PET-MAD-S 1.6 (machine-learned potential) gives BaGeO3 (R-3) (+0.5% biaxial strain in the (11-20) plane) an E_strain of 0.426 meV per atom and an average in-plane normal stress (+ tensile, − compressive) of 0.917 GPa.
PET-OMAD-S+D3(BJ) (machine-learned potential) predicts that ordered Mg0.4Cd0.6S (No. 166) (ε_biax = +2% in the (10-10) plane, all other strains zero) has an E_strain of 8.636 meV per atom and an average in-plane normal stress (+ tensile, − compressive) of 3.638 GPa.
PET-OMat-S+D3(BJ) (machine-learned potential) predicts that Ag2HgGeTe4 (I-42m) (+1.5% biaxial strain in the (100) plane) has an E_strain of 1.479 meV per atom and an average in-plane normal stress (+ tensile, − compressive) of 0.491 GPa.
DFT (LDA) gives NaIrTe2 (No. 194) ((0001)-plane biaxial strain: -1.5%) an E_strain of 4.417 meV per atom and an average in-plane normal stress (+ tensile, − compressive) of -1.912 GPa.
PET-OMat-S (machine-learned potential) gives Ge3Si2C (No. 156) ((11-20)-plane biaxial strain: +2.4%) an E_strain of 11.74 meV per atom and an average in-plane normal stress (+ tensile, − compressive) of 4.043 GPa.
rev-vdW-DF2 gives InGaPAs (No. 160) (ε_biax = -4.5% in the (0001) plane, all other strains zero) an E_strain of 51.57 meV per atom and an average in-plane normal stress (+ tensile, − compressive) of -8.168 GPa.
PET-OMAD-S (machine-learned potential) gives Sr2Ga2Al2TeS7 (No. 8) (uniaxially strained by -2.4% along [100]) an E_strain of 2.200 meV per atom and a tension-positive uniaxial stress of -1.236 GPa.
DFT-r2SCAN predicts that Al6Si5 (No. 167) ((0001)-plane biaxial strain: -0.8%) has an E_strain of 1.330 meV per atom and an average in-plane normal stress (+ tensile, − compressive) of -1.395 GPa.
DFT-r2SCAN gives monoclinic NiP2 (No. 15) (ε_biax = +3% in the (010) plane, all other strains zero) an E_strain of 22.37 meV per atom and an average in-plane normal stress (+ tensile, − compressive) of 7.826 GPa.
DFT-r2SCAN gives ScAl5N6 (No. 156) ((0001)-plane biaxial strain: -1.5%) an E_strain of 6.894 meV per atom and an average in-plane normal stress (+ tensile, − compressive) of -6.612 GPa.
r2SCAN+D3(BJ) predicts that ordered Hf0.5Zr0.5S2 (No. 164) ((0001)-plane biaxial strain: +1.5%) has an E_strain of 5.126 meV per atom and an average in-plane normal stress (+ tensile, − compressive) of 2.478 GPa.
DFT-r2SCAN predicts that InAl2P2As (P3m1) (+4.5% biaxial strain in the (10-10) plane, other dimensions held) has an E_strain of 49.48 meV per atom and an average in-plane normal stress (+ tensile, − compressive) of 6.992 GPa.
r2SCAN+rVV10 gives TlCdFBr2 (No. 11) ((001)-plane biaxial strain: +1%) an E_strain of 0.508 meV per atom and an average in-plane normal stress (+ tensile, − compressive) of 0.327 GPa.
DFT-r2SCAN gives Cd4HgS4Te (Imm2) (-1% biaxial strain in the (001) plane) an E_strain of 0.749 meV per atom and an average in-plane normal stress (+ tensile, − compressive) of -0.444 GPa.
GFN1-xTB (tight binding) predicts that ordered Ga0.5Al0.5P (No. 166) ((0001)-plane biaxial strain: +3%) has an E_strain of 10.99 meV per atom and an average in-plane normal stress (+ tensile, − compressive) of 2.272 GPa.
DFT (LDA) gives arsenopyrite-type FeAsTe (uniaxially strained by -3% along [010]) an E_strain of 15.95 meV per atom and a tension-positive uniaxial stress of -10.03 GPa.
r2SCAN+rVV10 predicts that Sr2TeI2 (No. 164) ((0001)-plane biaxial strain: +1%) has an E_strain of 0.882 meV per atom and an average in-plane normal stress (+ tensile, − compressive) of 0.358 GPa.
r2SCAN+D3(BJ) predicts that InSbSeTe2 (No. 12) (uniaxially strained by +2% along [010]) has an E_strain of 2.077 meV per atom and a tension-positive uniaxial stress of 1.086 GPa.
DFT-r2SCAN predicts that wurtzite BP (uniaxially strained by -0.8% along [11-20]) has an E_strain of 1.052 meV per atom and a tension-positive uniaxial stress of -3.455 GPa.
GFN1-xTB (tight binding) predicts that anatase (TiO2) (under +1.5% shear between [100] and [001]) has an E_strain of 0.272 meV per atom and a shearing stress of 0.620 GPa.
DFT-r2SCAN predicts that O3-NaCoO2 (No. 166) ((0001)-plane biaxial strain: +2%) has an E_strain of 8.787 meV per atom and an average in-plane normal stress (+ tensile, − compressive) of 7.558 GPa.
PET-MAD-S 1.6 (machine-learned potential) gives ZnAl2O4 spinel (Fd-3m) (-3% biaxial strain in the (110) plane, other dimensions held) an E_strain of 26.67 meV per atom and an average in-plane normal stress (+ tensile, − compressive) of -16.14 GPa.
vdW-DF3-opt1 gives wurtzite-stannite MgCu2SiSe4 (under +6.75% shear between [010] and [100]) an E_strain of 6.614 meV per atom and a shearing stress of 1.442 GPa.
DFT-PBEsol predicts that BeO2 (Pa-3) (-1% biaxial strain in the (001) plane) has an E_strain of 1.649 meV per atom and an average in-plane normal stress (+ tensile, − compressive) of -4.169 GPa.